Simulation summary

crystal	system	theory	remark	result
HCO on Ir(211) in the presence of preadsorbed EtCp (1.6 ligands/nm²)	1.82 nm² cell	rev-vdW-DF2	this method missed its lab check on clean surfaces	formation energy taking CH4(g), H2O(g) and H2(g) as reference states 0.65 eV
near-interface Ga vacancy in a pseudomorphic Al0.5Ga0.5N/GaN(0001) heterostructure	1.6 Å into the Al0.5Ga0.5N from interface 1, the Ga face, (0001), of GaN against Al0.5Ga0.5N, at a site bonded to 4 N, Fermi level at the VBM of GaN, against α-Ga	r2SCAN	one site in one model; the defect moves or rebonds away from this site; not checked against measurements	defect formation energy E_f for q = +3 7.47 eV; defect formation energy E_f for q = +2 7.78 eV
hydrogen adatom on boron-precovered ruthenium (10-15) (23.6 × 10¹⁴ B atoms/cm²)	1.35 nm² cell	optB88-vdW//rev-vdW-DF2	the same calculation in rev-vdW-DF2 missed its lab check on clean surfaces; the search may have missed a lower arrangement of the layer	formation energy relative to H2(g) -0.63 eV; adsorption energy difference from the bare surface (positive if weaker) -0.02 eV
O-vacancy defect near the interface between HfSiO4 and Si(001)	2.7 Å into the amorphous HfSiO4 from interface 1, the upper (001) face of Si against HfSiO4, at a site bonded to 2 Hf + 1 Si, Fermi level at the VBM of Si, against O2 molecules	r2SCAN	one site in one model; not checked against measurements	defect formation energy E_f for q = 0 6.58 eV
CH3CH(CH3)O adsorbed on Co(0001)	-	r²SCAN+rVV10//rev-vdW-DF2	the same calculation in rev-vdW-DF2 missed its lab check	formation energy taking CH4(g), H2O(g) and H2(g) as reference states 1.03 eV
interstitial C atom close to the interface between SiO2 and Si(001) (model no. 2)	1.3 Å into the Si from interface 1, bonded to 3 Si at charge +1, bonded to 3 Si at charge -2, Fermi level at the VBM of Si, against graphite	HSE06	one site in one model; includes a wider rearrangement of the stack; the defect moves or rebonds away from this site; not checked against measurements	defect formation energy E_f for q = +1 2.23 eV
interstitial H near the interface of amorphous HfO2 on monolayer WSe2	0.4 Å into the monolayer WSe2 from interface 2, bonded to 1 O at charge +1, bonded to 2 Hf at charge -1, Fermi level at the VBM of monolayer WSe2, against H2 molecules	HSE06+D3(BJ)	one site in one model; not checked against measurements	defect formation energy E_f for q = +1 -1.57 eV; defect formation energy E_f for q = 0 1.98 eV
SiH2CH3 adsorbed on the Si-terminated TaSi2(10-12) surface pre-covered by 9.2 Cl nm⁻²	1.53 nm² cell	r²SCAN+rVV10//rev-vdW-DF2	the same calculation in rev-vdW-DF2 missed its lab check on clean surfaces; the surface itself rearranges; the layer rearranges into a higher form than its reference, and a lower one may exist; an adsorbed state may be short-lived; the layer has a lower arrangement that the search missed; may include a further rebuilding of the surface; the layer is metastable	formation energy taking CH4(g), SiH4(g) and H2(g) as reference states 0.79 eV; adsorption energy difference from the bare surface (positive if weaker) 1.69 eV
O vacancy near the interface of nitrided SiO2 on 4H-SiC(11-20)	5.3 Å into the amorphous SiO2 from interface 1, at a site bonded to 2 Si, Fermi level at the VBM of 4H-SiC, against O2 molecules	HISS	one site in one model; not checked against measurements	defect formation energy E_f for q = +2 6.31 eV; defect formation energy E_f for q = +1 6.63 eV; defect formation energy E_f for q = 0 6.07 eV
one added water molecule, intact or split into two hydroxyls, in amorphous In-Ga oxide (In:Ga = 3:1)	mean over sites beside voids, Fermi level at the conduction band minimum, against water vapour	DD-PBE0	a learned potential made the glass; not checked against measurements, and a related check on crystals missed; without dispersion	formation energy of the undissociated molecule at charge 0 -0.24 eV
B interstitial near the SiO2/Si3N4 interface	1.1 Å into the amorphous Si3N4 from interface 2, bonded to 1 N + 2 O at charge +3, bonded to 1 N + 1 O + 1 Si at charge -1, Fermi level at the VBM of amorphous Si3N4, against α-rhombohedral B	r2SCAN	one site in one model; includes a wider rearrangement of the stack; not checked against measurements	defect formation energy E_f for q = 0 2.94 eV
interstitial H near the interface of pseudomorphic Al0.25Ga0.75N on GaN(0001)	5.3 Å into the GaN from interface 1, the Ga face, (0001), of GaN against Al0.25Ga0.75N, bonded to 1 N at charge +1, bonded to 3 Ga at charge -1, Fermi level at the VBM of GaN, against H2 molecules	HISS	one site in one model; its depth differs with its charge; not checked against measurements	defect formation energy E_f for q = +1 -1.16 eV
Al(CH3)2 on Al/Cu-terminated θ-CuAl2(101)	-	optB88-vdW//rev-vdW-DF2	the same calculation in rev-vdW-DF2 missed its lab check	formation energy, ΔE_form, using solid Al, CH4 gas and H2 gas as references 0.37 eV
CCHCHCHCC on Al/Ru-terminated RuAl(110)	-	r²SCAN+rVV10//rev-vdW-DF2	the same calculation in rev-vdW-DF2 missed its lab check; the slab's lower magnetic state isn't used	formation energy with CH4(g) and H2(g) as reference states 7.22 eV
CH2N(ads) on Ni2Al3(10-11) with Al termination	-	r²SCAN+rVV10//rev-vdW-DF2	the same calculation in rev-vdW-DF2 missed its lab check	formation energy taking CH4(g), NH3(g) and H2(g) as reference states 0.24 eV
interstitial O near the interface of SiO2 on Si0.75Ge0.25(001) strained to Si	1.0 Å into the Si0.75Ge0.25 from interface 2, bonded to 2 Si at charge 0, Fermi level at the VBM of Si0.75Ge0.25, against O2 molecules	HSE06	one site in one model; not checked against measurements	defect formation energy E_f for q = 0 -3.78 eV